DFT results

β-ZrF4(-111), reaction Zr(OCH3)4* → Zr vacancy + Zr(OCH3)4(g) at a top Zr atom (originally bonded to 6 F), 1.80 nm² cell | rev-vdW-DF2//r2SCAN+rVV10 (remark: not checked against measurements; a state may be metastable) | desorption energy of the etch product: 2.64 eV
amorphous InGaZnO4, O atom (neighbours Ga at 1.91 Å (which has 3 O), Zn at 1.97 Å (4 O), In at 2.20 Å (6 O), Zn at 2.24 Å (5 O); 2.88 Å from the defect) at an O vacancy holding one H (charge -1; as H on metal; the missing O was bonded to 1 In, 1 Ga and 1 Zn; nearest metals Zn at 1.7 Å, In at 1.9 Å, Ga at 2.3 Å, Ga at 2.6 Å and Ga at 3.1 Å) | LAK ΔSCF on r2SCAN geometries (remark: not checked against measurements; a learned potential made the glass; it may ionize in a larger cell; metals trap two of the electrons, and in HSE06 such forms are almost never as stable as charge +1; without the cell's charged background, about 0.2 eV higher per unit of positive charge) | core-level O 1s binding-energy shift (relative to its element's mean in the defect-free film): -0.09 eV